Simulation summary

Task: estimate the DFT-r2SCAN result for CaAuIn3 (P2_1/m).
Answer: g(E_F) 0.33 per eV per atom

Q: What does DFT-r2SCAN give for NaAgInF6 (P4_2nm)?
A: The Ag 4d PDOS per atom integrated over occupied states is 9.3, the mean energy of the filled silver 4d states measured from the valence band edge is -2.37 eV, the In 5s PDOS per atom integrated over occupied states is 0.4, the mean energy of the filled indium 5s states measured from the valence band edge is -5.50 eV, the In 5p PDOS per atom integrated over occupied states is 0.5 and the mean energy of the filled indium 5p states measured from the valence band edge is -3.82 eV.

Task: estimate the DFT-r2SCAN result for Fe8Sn (I4/mmm).
Answer: unscreened intraband plasma energy 5.26 eV, smallest principal Drude plasma energy ħω_p 5.11 eV, lowest bulk plasmon energy 17.22 eV, −ε′/ε″ (633 nm) 0.22, total solar absorptance of an opaque surface 36 % and visible light transmittance of a 10 nm film 27 %

Q: What does DFT-r2SCAN give for Ba2CuAu3As4 (P-4m2)?
A: The d_NN(Au–As) is 2.64 Å, the d_NN(Cu–As) is 2.66 Å and the d_NN(Ba–Cu) is 3.46 Å.